Within PBEsol, Ce₃Sn (No. 221) is found to have a ΔE_f of -0.39 eV per atom. GaBP2 (P3m1) was studied in SCAN, where its softest optical mode frequency at q = 0 (negative if unstable) equals 116.3 cm^-1. Within PET-OMat-S+D3(BJ) (machine-learned potential), Ba₂ZrSnO₆ (No. 123) (+1% biaxial strain in the (001) plane) is found to have a mean atomic volume of 14.9 Å³ per atom. Within LDA, MgHfP₂ (No. 166) is found to have a ΔE_f of -0.95 eV per atom. Within PBE, Pt₂CoRuSi₄ (No. 6) is found to have a mean atomic volume of 14.0 Å³ per atom. Within r2SCAN, LiCa2Co3O6 (Fmmm) is found to have a maximum local spin moment of 1.280 μB. Within GFN1-xTB (tight binding), SnSi₃Ge₄ (No. 38) (-1.2% biaxial strain in the (001) plane) is found to have an E_strained − E_unstrained of 2.203 meV/atom and an avg. in-plane stress (+ = tension) of -1.242 GPa. ZrMoN₂ (No. 187) was studied in PET-OMat-S (machine-learned potential), where its mean atomic volume equals 12.9 Å³ per atom. Al2GaP3 (Cc) (-1.5% biaxial strain in the (001) plane) was studied in PBEsol, where its computed band gap E_g equals 1.33 eV. Sn2Si5C2Ge5 (R3m) (+2% uniaxial strain along [0001], other dimensions held) was studied in r2SCAN, where its computed band gap E_g equals 0.00 eV. Ba₂CaTi₃O₉ (No. 38) was studied in PBEsol, where its harmonic mean of the directional hole effective masses equals 1.272 m_e. InAlO3 (R3m) (-0.8% uniaxial strain along [0001]) was studied in PBE, where its cell parameter a equals 3.284 Å, its unit cell dimension c equals 18.00 Å, its ρ equals 5.622 g/cc, its average nearest-neighbor distance ⟨d_NN⟩ equals 1.952 Å, its shortest Al nearest-neighbour distance equals 1.890 Å and its maximum first-shell Al–neighbour separation r_max equals 1.900 Å. Within PBEsol, RbCl (No. 221) (-2.4% biaxial strain in the (110) plane) is found to have a ρ of 3.525 g/cc, an average nearest-neighbor distance ⟨d_NN⟩ of 3.286 Å, a shortest Rb nearest-neighbour distance of 3.286 Å, a maximum first-shell Rb–neighbour separation r_max of 3.381 Å and a lattice strain Δd/d_0 of the (110) planes of 1.782 %. Measurements on unstrained RbCl (cubic, Fm-3m) find a density of 2.8 g/cm³ (given as specific gravity). AuAlO₂ (No. 166) (at 6 GPa) was studied in PBE, where its computed band gap E_g equals 0.00 eV. Mn3ZnN (Pm-3m) was studied in r2SCAN, where its density of states within about 0.2 eV of the Fermi energy equals 0.526 states/eV per atom, its spin polarisation in the vicinity of the Fermi level equals -22.34 % and its maximum local spin moment equals 3.056 μB. When it is measured, the ordered moment is 1 μB (cubic, for Mn, 4.2 K, Mn II site). K₂SrC₂O₆ (No. 166) was studied in MACE-MPA-0 (machine-learned potential), where its bulk modulus K equals 40 GPa.